Computed values

- tetragonal Y2ZnO4 (yttrium zinc oxide) [I4/mmm]: r²SCAN mean atomic volume 12.6 Å3/atom